formula & space group & theory & result \\
\hline
V$_4$O$_5$F$_7$ & P1, triclinic & HSE & phonon MFP at 50% of cumulative κ$_L$ at 300 K from the HSE06 Boltzmann transport equation 7.3 nm; fraction of the scattering of heat-carrying phonons arising from four-phonon (4ph) processes in an HSE06 Boltzmann transport calculation at 300 K 12.0 %; HSE06 isotope effect P = κ$_{pure}$/κ$_{nat}$ − 1 on the lattice thermal conductivity at 300 K 0.06 % \\
BeZnGe$_2$Sb$_4$ & I-42m, tetragonal & HSE & phonon MFP at 50% of cumulative κ$_L$ at 300 K from the HSE06 Boltzmann transport equation 541.1 nm; fraction of the scattering of heat-carrying phonons arising from four-phonon (4ph) processes in an HSE06 Boltzmann transport calculation at 300 K 11.0 % \\